DFT results

crystal, space group, measured, theory, computed widest gap near the Fermi level [eV], computed gap between filled and empty levels [eV]
InAlN2, R-3m, "Al0.5In0.5N (alloy, wurtzite, P63mc): optical gap 2.56 eV (film, sputtered on sapphire, degenerate n-type 10^20-10^21 cm-3, Burstein-Moss shifted)", PBE, 1.727, 1.727